At the PBEsol level, GaY2Ge2 in C2/m shows a density of electronic states g(E) within roughly 0.4 eV on either side of the Fermi level of 0.477 states/eV per atom, an arithmetic mean of the Voigt and Reuss shear moduli of 48.99 GPa, a Young's modulus E in the Hill approximation of 122.8 GPa, a Poisson's ratio νH in the Hill approximation of 0.253, a polycrystalline P-wave velocity of 4.867 km/s and a transverse sound velocity vt of the polycrystalline aggregate of 2.798 km/s.